Simulation summary

* melt-quenched amorphous InGaZnO4 (quench rate 3 K/ps), Ga atom (bonded to 5 O at 1.88 to 2.05 Å), defect-free, melt-quenched sample 8: r²SCAN with semicore states (remark: such values missed their lab check; a learned potential made the glass) quadrupole coupling C_Q of ⁷¹Ga 27.6 MHz